| formula | symmetry | system | theory | remark | result |
|---|---|---|---|---|---|
| rhombohedral intermetallic CoNi2Pd2 | No. 160 | in the CoNi2Cu2 lattice | GGA-PBEsol | - | magnetic moment per atom 0.71 μB per atom |
| tetragonal ZrSiO4 (zirconium orthosilicate) | No. 141 | - | GGA-PBEsol | doubtful | conduction-band effective mass 3.22 m_0 |